First-principles data

[r2SCAN] Cs2RbTlCl4 (I4/mmm), -1% uniaxial strain along [001]: ΔE vs. the undeformed cell = 0.468 meV/atom, σ_uniaxial (tensile > 0) = -0.392 GPa
[r2SCAN+D3(BJ)] AlB2N3 (P-4m2), +0.5% biaxial strain in the (001) plane: ΔE vs. the undeformed cell = 0.617 meV/atom, mean in-plane stress σ_∥ (positive = tensile) = 3.237 GPa
[PBEsol] Ag2ScInS4 (I-4), +3.6% shear strain between [001] and [100]: ΔE vs. the undeformed cell = 1.451 meV/atom, stress in shear = 0.554 GPa
[LDA] bct silicon (I4/mmm), +0.75% uniaxial strain along [001]: ΔE vs. the undeformed cell = 0.613 meV/atom, σ_uniaxial (tensile > 0) = 1.254 GPa
[rigid-ion Morse (force field)] magnesium orthosilicate (Mg2SiO4) (Fd-3m), +3% uniaxial strain along [111], other dimensions held: ΔE vs. the undeformed cell = 8.433 meV/atom, σ_uniaxial (tensile > 0) = 9.074 GPa
[rVV10] Sb2SSeTe (P2_1/m), +3% biaxial strain in the (010) plane, other dimensions held: ΔE vs. the undeformed cell = 8.501 meV/atom, mean in-plane stress σ_∥ (positive = tensile) = 1.290 GPa
[PBEsol] MgCd4Te5 (R3m), +2.25% uniaxial strain along [1-100], other dimensions held: ΔE vs. the undeformed cell = 3.280 meV/atom, σ_uniaxial (tensile > 0) = 1.360 GPa
[r2SCAN] Sc2AlF9 (P-3m1), -0.8% biaxial strain in the (0001) plane: ΔE vs. the undeformed cell = 0.698 meV/atom, mean in-plane stress σ_∥ (positive = tensile) = -0.956 GPa